Calculations on Co2P in Pnma with DFT-PBEsol yield a ΔHf of -0.63 eV atom⁻¹. Experiment gives Co2P (Pnma) a formation enthalpy of -196 kJ/mol (298 K).
Calculations on HgSnSeTe in P-6m2 with r²SCAN+rVV10 yield a ΔHf of -0.06 eV atom⁻¹.